Calculated properties

O vacancy with added NH near the interface of SiO2 on relaxed Si0.25Ge0.75(001), depth in a-SiO2 = 0.0 Å, relative to interface 1
functional: HISS
remark: one site in one model; a metastable level in HSE06; the passivant doesn't stay bonded at the defect; its rebonding leaves an atom further out short of a bond; the same calculation in HSE06 missed its lab check
transition level above valence band of Si0.25Ge0.75 (-1/-2): 0.78 eV